{"formula": "tetragonal In2CuAgSe4", "sg": "I-4", "case": "under an applied pressure of 4 GPa", "xc": "DFT-LDA", "atomic volume [Å³ per atom]": 24}
{"formula": "hexagonal Cu4LaBa", "sg": "P6/mmm", "xc": "PET-OMat-S (machine-learned potential)", "atomic volume [Å³ per atom]": 23}
{"formula": "cubic PbCdRhIr", "sg": "F-43m", "xc": "RPA@r2SCAN", "ΔEf [eV atom⁻¹]": 0.1}
{"formula": "tetragonal ordered CdS0.25Se0.5Te0.25", "sg": "P-4m2", "xc": "GAM", "lowest zone-center optical phonon frequency (negative if imaginary) [cm-1]": 36.66}
{"formula": "monoclinic SnThLi2Se4", "sg": "P2/m", "case": "under biaxial strain of -3% in the (001) plane, other dimensions fixed", "xc": "DD-r2SCANH", "calculated energy gap [eV]": 1.2}
{"formula": "TaNbV3Al", "sg": "R3m", "xc": "r²SCAN", "D(E) averaged from about 0.4 eV below to about 0.4 eV above EF [states/eV per atom]": 1.039, "highest zone-center phonon frequency of the computed cell [cm-1]": 460.2, "ΔH_mix relative to Nb2V3Al (R-3m) and Ta2V3Al (R-3m) [meV/atom]": 0.853}
{"formula": "tetragonal PdCoMn4V6", "sg": "I4/mmm", "xc": "rMS-RPBEl", "remark": "doubtful: it includes the strain energy of another functional's geometry", "ΔEf [eV atom⁻¹]": -0.2}
{"formula": "Ca2AuCuP2", "sg": "P-6m2", "xc": "r²SCAN", "D(E) averaged from about 0.2 eV below to about 0.2 eV above EF [states/eV per atom]": 0.174}
{"formula": "tetragonal ordered Cs0.5K0.5HI2", "sg": "I422", "xc": "GGA-PBEsol", "lowest zone-center optical phonon frequency (negative if imaginary) [cm-1]": 19.74, "ε∞ (isotropic average)": 3.489, "n∞ (orientational average)": 1.868, "optical anisotropy Δn (ne − no)": -0.276}
{"formula": "Ca2YS3", "sg": "P-3m1", "case": "-3% uniaxial strain along [0001]", "xc": "r2SCAN+D3(BJ)", "atomic volume [Å³ per atom]": 22}
{"formula": "Cs2GeF2Cl4", "sg": "I4/mmm", "case": "+3% biaxial strain in the (001) plane, other dimensions held", "xc": "r2SCAN+D3(BJ)-ATM", "ε∞ (isotropic average)": 2.349, "n∞ (orientational average)": 1.533, "optical anisotropy Δn (ne − no)": -0.057}
{"formula": "cubic GaCuAgSc", "sg": "F-43m", "xc": "RPA@r2SCAN", "ΔEf [eV atom⁻¹]": -0.3}